DFT results

crystal & symmetry & case & method & remark & result \\
\hline
Nb3Al & Pm-3n & substrate-free layer, 1.76 nm thick, parallel to the (100) plane, 13-atomic-layer slab, Al/Nb termination on both surfaces, T = 300 K, transport along the higher-conductivity in-plane <100> direction & RPBE on rescaled r²SCAN geometries & not checked against measurements; functionals differ widely on its moments & ballistic electrical conductance per unit width with a rigid -0.2 eV shift of the Fermi level 10.5 G₀/nm; ballistic electrical conductance per unit width with a rigid -0.1 eV shift of the Fermi level 9.44 G₀/nm; ballistic electrical conductance per unit width with a rigid +0.1 eV shift of the Fermi level 9.71 G₀/nm; ballistic electrical conductance per unit width with a rigid +0.2 eV shift of the Fermi level 10.1 G₀/nm \\
SiH4* → SiH3* + H* on Si-terminated C54-TiSi2(111) with 15.4 F/nm² preadsorbed & - & supercell area of 1.36 nm² & harmonic transition-state theory on optB88-vdW//rev-vdW-DF2 & the same calculation in rev-vdW-DF2 missed its lab check on clean surfaces' barriers; the layer has a lower arrangement that the search missed; the surface itself rearranges; counts from the reactant's rearranged layer; may include a further rebuilding of the surface; the barrier may be too low, as DFT didn't follow the whole path & log₁₀ of the reaction probability per gas-surface collision at 300 °C, without blocking by the layer -12.9 \\
a 2-atom Co cluster on α-cristobalite SiO2(101) with 4.9 single silanols per nm² & - & unreacted with the surface & rev-vdW-DF2 & the same calculation in r2SCAN+rVV10 missed its lab check; may include a change of the surface itself & energy of the heaped or upright form relative to the flat-lying form -0.23 eV \\
Hf0.5Zr0.5O2/SiO2 on Si(001) & - & O atom (bonded to 2 Si at 1.63 Å with an angle of 167°; 4.5 Å from the defect's centre; 0.1 Å into the Si from the Si/SiO2 interface at the channel's lower face) at an O vacancy (charge 0; 1.7 Å into the amorphous SiO2 from the SiO2/Hf0.5Zr0.5O2 interface nearest the channel's lower face) in a stack & HSE06 ΔSCF & atoms' shifts narrowly missed their lab check; one small model of the interface & O 1s core-level shift (CLS) referenced to the same atom in the defect-free cell -0.03 eV \\
Ni(111) with an adatom & - & reaction Ni* + 2 HCl(g) + TMEDA(g) → NiCl2(TMEDA)(g) + H2(g) (TMEDA = tetramethylethylenediamine) at the added Ni atom (originally bonded to 3 Ni), 1.30 nm² cell & rev-vdW-DF2//r²SCAN+rVV10 & not checked against measurements & overall ΔE per removed atom -1.68 eV \\
Sb-doped ZnTe (F-43m, 2.8×10²⁰ cm⁻³, 1.56% of Te sites substituted) & - & regular array of uncharged dopant atoms, r2SCAN+rVV10-optimized cell of the undoped host, spin-orbit effects omitted & r2SCAN & not checked against measurements & depth of E_F below the valence-band edge for rigid undoped-host bands with the same hole count 0.102 eV; density of states at E_F with the host bands unperturbed and E_F shifted to give the same hole concentration 4.2e+21 per eV per cm³ \\
the gas-phase silylation HfI4 + SiHCl3 → Hf(SiCl3)I3 + HI & - & - & PBE0-D3(BJ)//ωB97X-D3(BJ) & not checked against measurements; an atom bridges the metal and another atom in the product & H(products) − H(reactants) at 298 K 169.0 kJ mol⁻¹ \\
loss of SiH3 from adsorbed SiH3CH3, giving CH3* and SiH3*, on Si-terminated Mo3Si(110) already carrying 3.7 N(CH3)2 per nm² & - & supercell area of 1.35 nm² & rev-vdW-DF2 & not checked against measurements; the layer rearranges into a higher form than its reference, and a lower one may exist; the search may have missed a lower arrangement of the layer & reaction energy with each species adsorbed separately 0.74 eV \\
non-crystalline In-Ga oxide of metal composition In:Ga = 2:1 & - & O atom (bonded to 1 In and 2 Ga at 1.84 to 2.07 Å), sample 6, generated by quenching, no defect introduced & HSE06 on r²SCAN geometries & such values missed their lab check; a learned potential made the glass & C_Q (e²qQ/h) of ¹⁷O 4.23 MHz \\
monoclinic HfO2(001) between TaN(001) electrodes & - & N atom (bonded to 3 Ta at 2.06 to 2.68 Å and 2 Hf at 2.10 to 2.15 Å; 0.8 Å from the defect's centre; 1.5 Å into the monoclinic HfO2(001) from the electrode's outer plane) at an O vacancy (1.9 Å into the monoclinic HfO2(001) from the electrode's outer plane) in a stack & r²SCAN ΔSCF & atoms' shifts narrowly missed their lab check; one small model of the interface; the stack has a lower, rebuilt form; atoms move off their sites & N 1s core-level shift (CLS) referenced to the same atom in the defect-free cell -0.84 eV \\
O-doped AlP (F-43m, 3.8×10²⁰ cm⁻³, 1.56% of P sites substituted) & - & periodic impurity array (q = 0), undoped r2SCAN latt. params., site sym. 3m, w/o SOC & LAK on r²SCAN geometries & not checked against measurements & shift of the valence band maximum on doping, referenced to the host atomic cores -0.008 eV; Bloch spectral weight of the VB edge 95 %; oxygen character of the valence band edge 0.2 %; energy of the minority-spin valence band edge relative to the majority-spin edge 0.004 eV; host-core-aligned shift of the conduction band minimum (CBM) with doping 0.004 eV; retained spectral weight at the conduction band minimum (CBM) 84 % \\
hexagonal GaN & - & complex of arsenic replacing nitrogen and a vacancy on the nitrogen sublattice, net spin moment: 1 μB for charge +2, 0 μB for charge +1 & HISS & one charge is never the lowest (negative U); this method missed its lab check & double donor level (+/2+) above E_v 0.87 eV; double donor level (+/2+) below E_c 3.19 eV \\
reaction Hf(CH3O)(MeCp)2(CH3)* → Hf(MeCp)2(CH3)* + CH3O* on Si-terminated HfSi(210) (axes b < c < a) & - & - & RPBE//rev-vdW-DF2 & DFT didn't follow the whole path & E_TS relative to the gas-phase reactant 0.74 eV \\
molecular O2 trapped interstitially in an amorphous In/Ga/Zn oxide, In:Ga:Zn = 2:1:3 & - & E_F = E_C, O2 gas reference & HISS & a learned potential made the glass; not checked against measurements, and a related check on crystals missed; without dispersion & standard deviation of the defect formation energy over void-adjacent sites (q = -1) 0.36 eV \\
hydroxylated m-HfO2(001) with 7.6 bridging OH/nm² & - & band of the bend of OH bonded to two Hf (the highest in wavenumber of 3 such; 3 modes per cell) at the reacting site before the step O-H* + MoO2Cl2 → O-MoO2Cl* + HCl, 1.1 nm² surface cell & PBEsol & not checked against measurements; rough, from few k-points & I_IR per cell (in-plane, x + y) 520 km/mol \\
isolated-molecule (gas-phase) reaction Al(CH3CH(CH3)O)(CH3)2 + CH3CH2OH → Al(CH3CH(CH3)O)(CH3CH2O)(CH3) + CH4 & - & - & ωB97X-D3(BJ) & - & r(Al–C) of the reacting bond in the first reactant 1.95 Å; Al–C Mayer bond order in the first reactant (reacting bond) 1.08; Hirshfeld partial charge on the Al atom of the first reactant 0.61 e; r(H-O) for the reacting bond of reactant 2 0.96 Å; BO_Mayer(H–O) of the reacting bond in reactant 2 0.98 \\
an O dangling bond (backed by one Al) with added H near the interface of amorphous Al2O3 on monolayer MoS2 & - & 0.3 Å into the amorphous Al2O3 from interface 2 & HISS & one site in one model; a nearby site is lower; a lower state of another sort isn't counted; includes a wider rearrangement of the stack; a lower structure may be missing; not checked against measurements & binding energy (positive if bound) relative to a free H atom, Fermi level at the CBM of monolayer MoS2 4.31 eV \\
interstitial H in amorphous In-Sn oxide (In:Sn = 5:1) & - & Fermi level at the conduction band minimum, against ½H2 & HSE06 (relaxed in HSE06) & a learned potential made the glass; not checked against measurements; some of its traps are shallow in r2SCAN, and may ionise in a larger cell & site-to-site variation (standard deviation) of ΔH_f for the defect with charge -1 0.59 eV \\
aqueous oxidation of the Si-Si bond of SiH(OSiH3)2-SiH3 (a cluster model of silicon's native oxide) by ClO⁻ & - & 3 additional explicit water molecules, 1 M etchant, stepwise oxidation & ωB97M-V/SMD//B3LYP-D4 & this method missed its lab check; the change with temperature is unreliable; only the oxidant's O transfer was searched, and its Cl transfer may be much faster & Gibbs free energy of activation ΔG‡ at 80 °C for the greatest climb from the reactants or any previously reached minimum 46.9 kJ mol⁻¹; log10 of the reaction rate per bond in 1/s from the Eyring equation at 80 °C with 1 M etchant 5.9 \\
reaction MoO2(acac)2* → MoO2(CH3C(O)CC(CH3)O)(acac)* + H* on Mo(110) precovered with 14.3 Zn per nm² & - & 1.75 nm² cell, acac: acetylacetonate & rev-vdW-DF2 & this method missed its lab check on clean surfaces' barriers; it binds differently on the clean surface & coverage-induced shift of the transition-state energy from its clean-surface value, both relative to the gas phase 5.80 eV \\
O DB with three Hf back bonds near the amorphous HfO2/monolayer WS2 interface & - & 1.8 Å into the amorphous HfO2 from interface 1, total charge 0, reaction: O-H → bare O + H on a nearby anion & r²SCAN+rVV10 & one path at one site in one model; not checked against measurements & forward activation energy 0.69 eV; barrier height for the reverse reaction 1.12 eV; ΔE_rxn -0.44 eV \\
SrF2 & Fm-3m & C1 (fluorite) structure, fully relaxed tensile deformation in the [100] direction & RPBE & past the first instability in r2SCAN & true tensile stress at 32.5% strain 23.6 GPa; true tensile stress at 35% strain 24.5 GPa; true tensile stress at 37.5% strain 25.2 GPa; true tensile stress at 40% strain 25.8 GPa; true tensile stress at 42.5% strain 26.2 GPa; true tensile stress at 45% strain 26.4 GPa \\
InGaZnO4 quenched into the amorphous state at 3 K ps⁻¹ & - & O atom (bonded to 2 In, 1 Ga and 1 Zn; 2.91 Å from the defect) at an O vacancy with one H 2.2 Å away (charge -1; as H on metal; the missing O was bonded to 2 Ga and 1 Zn; the metals nearest to the vacant site are Ga at 1.6 Å, Ga at 1.6 Å, Zn at 2.1 Å, Ga at 3.2 Å and Zn at 3.4 Å) & HSE06 on r²SCAN geometries & such values missed their lab check; a learned potential made the glass; metals trap two of the electrons, and in HSE06 such forms are almost never as stable as charge +1; the sign means little, as η is near 1 & C_Q (e²qQ/h) of ¹⁷O 2.48 MHz \\
protonolysis reaction WO(OH)3F(g) + H2O(g) → WO(OH)4(g) + HF(g) & - & - & transition-state theory with Eckart tunneling on ωB97M-V//ωB97X-D3(BJ) & this method missed its lab check on rates & log₁₀[k_∞(100 °C)/(cm³ molec⁻¹ s⁻¹)] -16.4; log₁₀[k_∞(200 °C)/(cm³ molec⁻¹ s⁻¹)] -15.8; log₁₀[k_∞(300 °C)/(cm³ molec⁻¹ s⁻¹)] -15.4; log₁₀[k_∞(400 °C)/(cm³ molec⁻¹ s⁻¹)] -15.1 \\